Ca$_2$FeN$_2$ [C2/m, monoclinic]; r2SCAN meta-GGA; magnetic moment 0.0 μB/atom
BaRh$_2$Ga$_2$ [I4/mmm, tetragonal]; r2SCAN+rVV10; magnetic moment 0.0 μB/atom
AuSb$_3$ [R$\bar{3}$m, rhombohedral]; DFT (PBEsol); magnetic moment 0.0 μB/atom
Ca5MgP4 [Pnma]; r2SCAN+rVV10; magnetic moment 0.0 μB/atom
HgCd$_3$Te$_2$Se$_2$ [C2/m, monoclinic]; r2SCAN meta-GGA; magnetic moment 0.0 μB/atom
NaAlS$_2$ [I$\bar{4}$2d, tetragonal]; r2SCAN+rVV10; magnetic moment 0.0 μB/atom
Th$_2$SiP [R$\bar{3}$m, rhombohedral]; r2SCAN meta-GGA; magnetic moment 0.0 μB/atom
AcI [P6$_3$/mmc, hexagonal]; r2SCAN+rVV10; magnetic moment 0.0 μB/atom
Sr$_2$Mg$_3$Hg [R$\bar{3}$m, rhombohedral]; r2SCAN meta-GGA; magnetic moment 0.0 μB/atom
LaAgBi2 [P4/nmm]; r2SCAN meta-GGA; magnetic moment 0.0 μB/atom
TlMo$_2$TcTe$_3$ [P2$_1$/m, monoclinic]; r2SCAN+rVV10; magnetic moment 0.0 μB/atom
rock-salt SnSb [Fm$\bar{3}$m, cubic]; r2SCAN+rVV10; magnetic moment 0.0 μB/atom
KZnAs [P6$_3$/mmc, hexagonal]; r2SCAN meta-GGA; magnetic moment 0.0 μB/atom
LiYW$_2$O$_8$ [P2/c, monoclinic]; r2SCAN meta-GGA; magnetic moment 0.0 μB/atom
Sr$_2$SBr$_2$ [P$\bar{3}$m1, trigonal]; optB86b-vdW; magnetic moment 0.0 μB/atom
ScMg$_2$NbC [P3m1, trigonal]; r2SCAN meta-GGA; magnetic moment 0.0 μB/atom
Rh$_2$Sn$_3$ [P$\bar{3}$m1, trigonal]; r2SCAN meta-GGA; magnetic moment 0.0 μB/atom
TlBa$_2$TaO$_6$ [C2/m, monoclinic]; r2SCAN meta-GGA; magnetic moment 0.0 μB/atom
CoSc(BO$_3$)$_2$ [R$\bar{3}$, rhombohedral]; r2SCAN+rVV10; magnetic moment 0.0 μB/atom
Bi$_2$TeI [R$\bar{3}$m, rhombohedral]; r2SCAN+rVV10; magnetic moment 0.0 μB/atom
Mo$_5$GaGe$_2$ [I4/mcm, tetragonal]; r2SCAN meta-GGA; magnetic moment 0.0 μB/atom
LiMn3N [Pm-3m]; r2SCAN meta-GGA; magnetic moment 0.0 μB/atom
Ca$_3$PbS [Pm$\bar{3}$m, cubic]; r2SCAN meta-GGA; magnetic moment 0.0 μB/atom
LiPH$_2$Se$_2$ [C2/m, monoclinic]; r2SCAN+D4; magnetic moment 0.0 μB/atom